Q: What does r²SCAN give for rhombohedral La$_6$YCd (space group R32, rhombohedral)?
A: The volume is 34.5 Å^3/atom.